Simulation summary

DFT (PBEsol) run on CuZnPt2Ba4Sb4 in Imm2 finished: formation energy = -0.85 eV/atom
HISS+SOC run on HfNa2Rb2S4 in C222 finished: calculated band gap Eg = 4.14 eV
r²SCAN-L run on ScBa2O3 in Immm finished: volume per atom = 18.4 Å^3/atom
DFT (r2SCAN) run on GaIn2Y6P3 in C2/m, ε_biax = +1% in the (010) plane, all other strains zero finished: lowest zone-centre optic mode frequency (negative when imaginary) = 48.74 cm^-1